Calculations on a Sn atom (in C6H18N3Sn; bonded to 3 N, and to Ni of the surface) of reacted Sn(NMe2)4 (split into C6H18N3Sn (on Ni and Si) and C2H6N (on Si)) on clean NiSi(010) surface (indexed in Pnma with b as the shortest axis) (surface concentration Γ = 0.44 nm⁻²) with PBEsol ΔSCF on r2SCAN+rVV10 geometries (remark: not checked against measurements; the thin slab distorts; the surface is metastable, as it has a lower form; other products may be lower) yield a core-level Sn 3d5/2 binding-energy shift (relative to Sn bonded to 4 N in gaseous Sn(NMe2)4, after adding the adsorbate-free surface's work function) of -0.66 eV.
With PBEsol ΔSCF on r2SCAN+rVV10 geometries, we obtain for a Sn atom (bonded to 4 W of the surface) of reacted SnCl4 (split into Sn (on W) and 4 × Cl (on W)) on uncovered (110) face of tungsten (surface concentration Γ = 0.88 nm⁻²) (remark: not checked against measurements; other products may be lower) a XPS chemical shift of Sn 3d5/2 vs. Sn bonded to 4 Cl in SnCl4(g) (adsorbate-free surface work function added) of -5.67 eV.